Simulation summary

| Formula | Space group | Method | Remark | Result |
|---|---|---|---|---|
| CaMnSn | P4/nmm | GGA-PBEsol | not the ground state | density of states within about 0.2 eV of the Fermi level 0.789 states/eV per atom; spin polarisation near the Fermi level -19.16 %; largest spin moment on one atom 3.515 μB |
| NiAu7 | Fm-3m | OFR2 | - | density of states within about 0.2 eV of the Fermi level 0.395 states/eV per atom |